Computed values

Crystal; Space group; Theory; Cell volume per atom [A^3/atom]
Mg2FeRuP4O14; P-1; r2SCAN+D4; 11.1
ZnTi3C; Pm-3m; DFT (r2SCAN); 14.3
Ir3Cs2Sb3; P6_3/mcm; r2SCAN+rVV10; 34.3
Ir5Co4; Immm; DFT (r2SCAN); 12.9
ordered W0.5Mo0.5O3; P-1; r2SCAN+rVV10; 12.9
Al7Zn7CuGeP8S8; R3m; r2SCANh; 19.8
AlYF6; R-3; DFT (r2SCAN); 14.5
Tl2CaTe2; R-3m; rev-vdW-DF2; 34.7
Al2Ir6La2CsAs4; I4/mmm; DFT (r2SCAN); 20.5
MoTaAgS4; Cmcm; r2SCAN+rVV10; 19.1
La7O16; C2/m; DFT (r2SCAN); 14.9
SnCoFe; P2_1/m; DFT (r2SCAN); 16.3
La2BaO2N; P-3m1; r2SCAN+rVV10; 18.5
IrSc3S6; Fdd2; r2SCAN+rVV10; 19.9
VCuKRbSe4; C2; r2SCAN+rVV10; 27.7
TaLi11RbSb3S16; P2_1; r2SCAN+rVV10; 23.0